Simulation summary

Ca3SeS2 (space group P-3m1, #164), for T = 600 K / r2SCAN meta-GGA / median mean free path of heat carriers: 12 nm / median group speed of heat-conducting phonon modes: 2.7 km s⁻¹ / median heat-carrier lifetime: 4.5 ps
Na3MgHP2O8 (space group P-1, #2), p-type conduction / r2SCAN + SOC / (PF/τ)_max (300 K): 15 ×10¹⁰ W/(m K² s) / (PF/τ)_max (600 K): 26 ×10¹⁰ W/(m K² s) / (PF/τ)_max (900 K): 30 ×10¹⁰ W/(m K² s)
K2PdS2 (space group Immm), at 300 K / r2SCAN meta-GGA / third-order force as a percentage of the second-order force for classical thermal displacements: 21 / percent of heat-carrying phonon scattering due to four-phonon processes: 14 / coherences' conductivity κ_C as a percentage of total lattice thermal conductivity: 3
Ba4Lu6O13 (space group Iba2) / r2SCAN meta-GGA / Fröhlich α (electrons): 2.34 / electron polaron stabilization energy: 126 meV / e⁻ polaron eff. mass: 0.79 mₑ / dimensionless Fröhlich hole–phonon coupling constant: 4.05 / h⁺ polaron binding energy: 227 meV / effective LO phonon energy ħω_LO: 52 meV
Ag4Cu3F10 (space group I4/mmm, #139) / HSE06 hybrid DFT / high-frequency dielectric constant: 2.84 / refractive index n: 1.68 / double refraction: 0.031 / sub-bandgap reflectance: 0.065 / high-frequency polarizability α_∞: 19.7 Å³ per formula unit
rhombohedral FeF3 (space group R-3c), at 600 K / r2SCAN+U / third-order force as a percentage of the second-order force for classical thermal displacements: 28 / percent of heat-carrying phonon scattering due to four-phonon processes: 20 / coherences' conductivity κ_C as a percentage of total lattice thermal conductivity: 20
AlSe (space group P63mc) / r2SCAN+rVV10 / lattice vibrational free energy at 50 K: 40 meV atom⁻¹ / lattice vibrational free energy at 100 K: 36 meV atom⁻¹ / lattice vibrational free energy at 200 K: 19 meV atom⁻¹ / lattice vibrational free energy at 298 K: -8 meV atom⁻¹ / lattice vibrational free energy at 600 K: -131 meV atom⁻¹ / lattice vibrational free energy at 1000 K: -353 meV atom⁻¹
BaAg2GeSe4 (space group I222, #23) / r2SCAN+rVV10 / Δa/a (%) per 1% ΔV/V: -0.01 / percent change in lattice parameter b per 1% change in volume: 0.49 / per cent change in c-axis length for a unit-cell volume change of 1 per cent: 0.52
NiAs-type rhodium monotelluride / r2SCAN meta-GGA / electrical resistivity at 300 K: 25.0 micro-ohm cm
Ba2MgSbAs (space group Cmc21, #36) / r2SCAN+rVV10 / single-axis rms displacement u_rms (Ba, 0 K): 0.043 Å / single-axis rms displacement u_rms (Mg, 0 K): 0.063 Å / single-axis rms displacement u_rms (Sb, 0 K): 0.042 Å / single-axis rms displacement u_rms (As, 0 K): 0.046 Å
YPS4 (space group P-1), at 300 K / r2SCAN+rVV10 / median v_g (heat carriers, highest-κ direction): 2.0 km s⁻¹ / τ_median of heat carriers along the axis of largest κ: 12 ps
Bi2NiMnO6 (bismuth nickel manganese oxide) (space group C2/c, #15) / r2SCAN+U / single-axis rms displacement u_rms (Bi, 298 K): 0.078 Å / single-axis rms displacement u_rms (Ni, 298 K): 0.067 Å / single-axis rms displacement u_rms (Mn, 298 K): 0.058 Å / single-axis rms displacement u_rms (O, 298 K): 0.085 Å